formula  symmetry  theory  rigidity modulus [GPa]  Young modulus [GPa]
BGa3Ta5  P63/mcm  r²SCAN  141  345